DFT results

Ru2Cu in I4/mmm, on the lattice of Ru2Pt
functional: PBEsol
density of states N(E) averaged over approximately EF ± 0.2 eV: 0.919 states/eV per atom
Fermi-surface average of vF: 4.759 10⁵ m/s
Drude plasma energy ħω_p averaged over directions: 6.749 eV
in-plane Drude plasma frequency: 7.342 eV
c-axis Drude plasma frequency: 5.370 eV
(ρλ)_avg over directions: 5.896 10⁻¹⁶ Ω m²

chalcopyrite MgSiAs2 in I-42d, #122
functional: r2SCAN
remark: without LO-TO splitting
ω_max(Γ): 393 cm^-1